Simulation summary

Compound, Case, Functional, Remark, Result
OSG (SiCOH) with one methyl group per three Si atoms (modeled as Si30C10O55H30), "reaction Si-O + NH3 → Si-NH2 + H-O of one molecule with one Si-O bond, one site chosen for a low-lying TS, d(Si–O) = 1.63 Å, ∠Si–O–Si = 126°, 4 O on the attacked Si, 2 Si on the leaving O", r²SCAN+rVV10, "barely checked against measurements; the glass is a bond-switching model; probably about 0.2 eV too low, to judge by coupled cluster on molecules", reaction barrier measured from the free molecule and the empty glass 0.55 eV; reaction barrier measured from the molecule's most stable state beside the bond 0.98 eV
glassy Ta2O5, "reaction Ta-O + NH3 → Ta-NH2 + H-O of one molecule with one Ta-O bond, scission of a representative 2.02 Å bond, with 6 O around the attacked tantalum and 2 Ta subtending 167° at the leaving oxygen", PBE0-D3(BJ) on r²SCAN+rVV10 geometries, "barely checked against measurements; a learned potential made the glass; other bonds change too; probably about 0.2 eV too low, to judge by coupled cluster on molecules; the search is unsure in glasses with a metal; the attacked bond doesn't fully break; a higher saddle may lie on the way", reaction barrier measured from the free molecule and the empty glass 1.76 eV
wurtzite CoO(0001) with 5.7 bridging OH per nm² (a model of cobalt's native oxide), "reaction [C5H7O2]* + HfCl4 → Cl* + [C5H7O2]HfCl3* at a full inhibitor layer of acetylacetone (enol) (bound by Hacac + OH* → C5H7O2* + H2O; 2.8 per nm²), 1.40 nm² cell", HSE06-D3(BJ)//r²SCAN+rVV10, "not checked against measurements; from a constrained structure, not a true saddle", ΔETS (vs. separated reactants) -1.79 eV; activation energy from the adsorbed state 0.59 eV
bare W(110) slab, "reaction Hf(NMe2)4 → Hf(NMe2)3* + NMe2* (Hf(NMe2)4 = tetrakis(dimethylamido)hafnium) at a full inhibitor layer of butyl(dimethylamino)dimethylsilane (bound by SiMe2(nBu)(NMe2) → SiC8H20N* + ½ H2; 2.0 per nm²), less one molecule per cell,, lateral cell area: 1.48 nm²", rev-vdW-DF2//r²SCAN+rVV10, "not checked against measurements; from a constrained structure, not a true saddle; the top may be a constrained point on the way into the layer", "ΔETS (vs. separated reactants) -0.16 eV; shift of the transition-state energy by the inhibitor, inhibited less uninhibited surface, each at its best site 2.84 eV"
glassy InGaZnO4, "reaction Ga-O + H2 → Ga-H + H-O of one molecule with one Ga-O bond, at one 2.11 Å bond picked as typical, with the attacked Ga bonded to 5 O, and the leaving O to 1 Zn, 2 In and 1 Ga at angles of 98°, 110° and 139° to the bond", r²SCAN on r²SCAN+rVV10 geometries, "barely checked against measurements; a learned potential made the glass; other bonds change too; probably about 0.2 eV too low, to judge by coupled cluster on molecules; the search is unsure in glasses with a metal; reducing the cations instead may be far more favourable", reaction barrier measured from the free molecule and the empty glass 2.30 eV; reaction barrier measured from the molecule's most stable state beside the bond 1.84 eV
amorphous Al2O3 film surface with an areal OH density of 7.2/nm², "reaction Ru(tmm)(CO)3 → Ru(tmm)(CO)2* + CO (Ru(tmm)(CO)3 = tricarbonyl(trimethylenemethane)ruthenium) at a full inhibitor layer of acetic acid (bound by AcOH + OH* → C2H3O2* + H2O; 5.4 per nm²), less one molecule per cell,, lateral cell area: 1.11 nm²", r²SCAN+rVV10, "not checked against measurements; from a constrained structure, not a true saddle; one patch of a glass that a learned potential made; the reference layer relaxed to a lower form; the slab has a lower form", "ΔETS (vs. separated reactants) 2.73 eV; activation energy from the adsorbed state 3.30 eV; shift of the transition-state energy by the inhibitor, inhibited less uninhibited surface, each at its best site 1.95 eV"
bare Mo(110) slab, "reaction Ru(tmm)(CO)3 → Ru(tmm)(CO)2* + CO* (Ru(tmm)(CO)3 = tricarbonyl(trimethylenemethane)ruthenium) at a full inhibitor layer of acetic acid (bound by AcOH → C2H3O* + O* + ½ H2; 3.9 per nm²), less one molecule per cell,, lateral cell area: 1.54 nm²", rev-vdW-DF2//r²SCAN+rVV10, "not checked against measurements; from a constrained structure, not a true saddle; the inhibitors move aside, over an unknown barrier; the top may be a constrained point on the way into the layer", "ΔETS (vs. separated reactants) 1.01 eV; shift of the transition-state energy by the inhibitor, inhibited less uninhibited surface, each at its best site 5.76 eV"
bare Ru(0001), "reaction Hf(NMe2)4 → C8H23HfN4* + H* (by C-H scission; Hf(NMe2)4 = tetrakis(dimethylamido)hafnium) at a full inhibitor layer of 3-hexyne (bound by hexyne → C6H9* + ½ H2; 3.2 per nm²), 1.57 nm² cell", r²SCAN+rVV10, not checked against measurements, "ΔETS (vs. separated reactants) 1.03 eV; activation energy from the adsorbed state 1.91 eV; shift of the transition-state energy by the inhibitor, inhibited less uninhibited surface, each at its best site 4.60 eV"
amorphous Si3N4 with surface densities of 4.3 NH2 and 4.3 NH per nm², "reaction N-H* + Si2Cl6 → N-Si(SiCl3)Cl2* + HCl, lateral cell area: 1.16 nm²", HSE06-D3(BJ)//r²SCAN+rVV10, r2SCAN+rVV10 missed its lab check on barriers; its edge-sharing tetrahedra may be unusually reactive; one patch of a glass that a learned potential made; the slab has a lower form, ΔETS (vs. separated reactants) -0.79 eV
a-Si:H with 10 at.% H (H12Si108 model), "reaction Si-H + H2O → Si-OH + H2 of one molecule with one Si-H bond, at one 1.5 Å bond picked for a low transition state, with the attacked Si bonded to H at 1.50, Si at 2.32, Si at 2.37 and Si at 2.38 Å, and the leaving H to 1 Si", r²SCAN on r²SCAN+rVV10 geometries, "barely checked against measurements; a learned potential made the glass; other bonds change too; some cells of the glass have a lower form; probably about 0.2 eV too low, to judge by coupled cluster on molecules", reaction barrier measured from the free molecule and the empty glass 1.62 eV
bare Cu(111) slab, "reaction Hf(NMe2)4 → Hf(NMe2)3* + NMe2* (Hf(NMe2)4 = tetrakis(dimethylamido)hafnium) at a full inhibitor layer of hexanethiol (bound by HexSH → C6H13S* + ½ H2; 6.1 per nm²), lateral cell area: 1.48 nm²", optB88-vdW//r²SCAN+rVV10, "not checked against measurements; a surface atom is drawn up, over an unknown barrier; from a constrained structure, not a true saddle; its electronic state is in doubt", ΔETS (vs. separated reactants) 2.87 eV; activation energy from the adsorbed state 3.51 eV
amorphous SiO2 with 4.1 OH per nm², "reaction O-H* + Mo(C6H6)2 → O-Mo(C6H6)(C6H6·H)* at a full inhibitor layer of (dimethylamino)trimethylsilane (bound by SiMe3(NMe2) + H* → SiC3H9* + C2H7N; 2.8 per nm²), less one molecule per cell,, 1.45 nm² cell", ωB97M-V//r²SCAN+rVV10, not checked against measurements; a structure isn't fully relaxed; one patch of a glass that a learned potential made; the slab has a lower form, "ΔETS (vs. separated reactants) 1.80 eV; shift of the transition-state energy by the inhibitor, inhibited less uninhibited surface, each at its best site 1.72 eV; energy of the adsorbed products relative to the separated reactants -0.03 eV"